The complex formed by B substituting for Si and the Cu interstitial in alpha-quartz silicon(IV) oxide [P3221, no. 154] (overall spin moment 1 μB when the defect charge is -1, 0 μB when it is -2, metastable arrangement when it is -2) was studied in r2SCAN meta-GGA (remark: one charge is never the lowest (negative U); this method missed its lab check), where its transition level above valence band (-1/-2) equals 5.58 eV and its transition level below conduction band (-1/-2) equals 1.03 eV.
Within DD-r2SCAN, Sn on Si's site next to Te on Si's site in diamond cubic Si [Fd-3m] (net spin 0 μB at charge +2 and 1 μB at charge +1) is found to have a transition level above valence band (+2/+1) of 0.71 eV and a transition level below conduction band (+2/+1) of 0.44 eV.
Within G0W0@r2SCAN + r2SCAN relaxation energies, In substituting for La in rhombohedral lanthanum aluminum oxide (remark: r2SCAN misplaces the host's 4f levels; the host's gap may be too narrow; not converged with the cell's size; not checked against measurements) is found to have a transition level above valence band (0/-2) of 3.59 eV.
Bi substituting for Se in cubic ordered ZnSe0.25S0.75 [P-43m, no. 215] (atomically ordered alloy) was studied in DD-RSH-CAM (remark: spin-orbit coupling matters here, and is left out; this method missed its lab check), where its transition level above valence band (+2/+1) equals 0.71 eV, its transition level below conduction band (+2/+1) equals 3.00 eV, its transition level above valence band (+1/0) equals 1.39 eV, its transition level below conduction band (+1/0) equals 2.32 eV, its transition level above valence band (0/-1) equals 1.94 eV and its transition level below conduction band (0/-1) equals 1.77 eV.
Within HSE06 hybrid DFT, Sb substituting for C in orthorhombic Si2CN4 (silicon carbodiimide nitride) [Aea2, no. 41] (remark: the host's gap may be too narrow; this method missed its lab check) is found to have a transition level above valence band (0/-1) of 1.96 eV and a transition level below conduction band (0/-1) of 3.82 eV.
The Ni interstitial in baddeleyite-type hafnium dioxide (net magnetization 0 μB (q = +2), 1 μB (q = +1)) was studied in HSE06 hybrid DFT, where its transition level above valence band (+2/+1) equals 2.70 eV and its transition level below conduction band (+2/+1) equals 3.02 eV.
Within HSE06 hybrid DFT, the complex formed by P substituting for C and P substituting for Si in 4H-carborundum (C_h–Si_k site pair, total magnetization 1 μ_B (q = +1) and 0 μ_B (q = 0)) (remark: one charge is never the lowest (negative U)) is found to have a transition level above valence band (+1/0) of 2.46 eV and a transition level below conduction band (+1/0) of 0.68 eV.
C on O's site next to Ga on In's site in bixbyite In2O3 [Ia-3] (in its lowest form at each charge) was studied in r2SCAN meta-GGA (remark: not checked against measurements), where its transition level above valence band (+3/+2) equals 1.46 eV, its pressure coefficient of the transition level's height above the valence band (+3/+2) equals -15 meV/GPa and its pressure coefficient of the transition level's depth below the conduction band (+3/+2) equals 49 meV/GPa.
The W interstitial in cubic ordered AlSb0.75As0.25 [P-43m, no. 215] (atomically ordered alloy) was studied in r2SCAN+rVV10 with HSE06 band edges (remark: a lower state may be missing; spin-orbit coupling matters here, and is left out; less sure for a partly filled d or f shell), where its transition level above valence band (+2/+1) equals 0.35 eV, its transition level below conduction band (+2/+1) equals 1.07 eV, its transition level above valence band (+1/0) equals 0.79 eV and its transition level below conduction band (+1/0) equals 0.64 eV.
Within r2SCAN meta-GGA, the complex formed by Hf substituting for Al and the O self-interstitial in sapphire (aluminium oxide) (ground-state structure at each charge state q) (remark: one charge would lose its carrier to a band; not checked against measurements) is found to have a transition level above valence band (+2/+1) of 0.00 eV, a pressure coefficient of the transition level's height above the valence band (+2/+1) of -4 meV/GPa and a pressure coefficient of the transition level's depth below the conduction band (+2/+1) of 53 meV/GPa.
Within r2SCAN with HSE06 band edges + a polaron self-interaction correction, Sc substituting for Hf in zircon-type hafnium(IV) silicate (remark: less sure for a partly filled d or f shell; the host's gap may be too narrow; this method missed its lab check) is found to have a transition level above valence band (0/-1) of 0.93 eV and a transition level below conduction band (0/-1) of 6.32 eV.
Within r2SCAN+rVV10 on r2SCAN geometries, an extra In atom in amorphous LaAlO3 (mean over cells' lowest sites) (remark: not checked against measurements; a learned potential made the glass) is found to have a transition level above valence band (+3/+1) of 2.13 eV.
Within r2SCAN with HSE06 band edges, the Pd interstitial in monoclinic ordered Sc0.125Al0.875N [Cm, no. 8] (atomically ordered alloy) (remark: a lower state may be missing; not converged with the cell's size; less sure for a partly filled d or f shell; the host's gap may be too narrow) is found to have a transition level above valence band (+1/0) of 1.85 eV and a transition level below conduction band (+1/0) of 3.49 eV.
an extra Ti atom in fluorosilicate glass (SiOF) with 7% F (mean over cells' lowest sites) was studied in r2SCAN+rVV10 on r2SCAN geometries (remark: not checked against measurements; the glass is a bond-switching model), where its transition level above valence band (+3/+2) equals 0.23 eV, its transition level above valence band (+2/+1) equals 3.07 eV and its transition level above valence band (+1/0) equals 4.15 eV.
Bi substituting for Be in wurtzite beryllium monoxide was studied in DD-RSH-CAM (remark: spin-orbit coupling matters here, and is left out; an unsure finite-size correction; the host's gap may be too wide), where its transition level above valence band (-3/-5) equals 10.47 eV and its transition level below conduction band (-3/-5) equals 1.20 eV.
The N interstitial in monoclinic zirconium oxide [P21/c, no. 14] (overall spin moment 1 μB when the defect charge is +4, 0 μB when it is +3, metastable arrangement when it is +3) was studied in r2SCAN meta-GGA (remark: one charge is never the lowest (negative U); this method missed its lab check), where its transition level above valence band (+4/+3) equals 0.04 eV and its transition level below conduction band (+4/+3) equals 4.12 eV.